GaAs, defect pair of copper substituting for gallium and tellurium substituting for arsenic, charge -1, atom: As with 1 Cu at 2.34 Å and 3 Ga at 2.42 Å, 2.3 Å from the defect
functional: PBEsol ΔSCF on r²SCAN geometries
remark: such values missed their lab check; one k-point can split like atoms by about 0.3 eV
As 3d core-level shift relative to the perfect crystal: -0.62 eV